KCo2Te2 (space group Cmmm), (131) surface / DFT-r2SCAN / ionization energy 4.17 eV